Calculations on B replacing Si neighboring the Si vacancy in 3C-SiC (3C polytype, charge -1, spin 1, about Cs symmetry, nucleus: C with 1 B at 1.79 Å and 3 Si at 1.88 Å, 6.25 Å from the atom with the most spin) with r²SCAN on HSE06 geometries (remark: the ground state is unsure; may be spin-contaminated; in a test radical the isotropic part was over 25% off the all-electron value) yield an isotropic HFCC for ¹³C of -17.2 MHz and a b(¹³C) (where A∥ = a + 2b) of -1.40 MHz.